Simulation summary

At the DFT (r2SCAN) level, N solute at the bcc Mo Σ5 (001) twist grain boundary (preferred interstitial site, areal solute density 1/0.99 nm⁻²) (remark: this method missed its lab check) shows a solute segregation energy, referenced to an interstitial site in bulk Mo (negative values favour segregation) of -2.70 eV.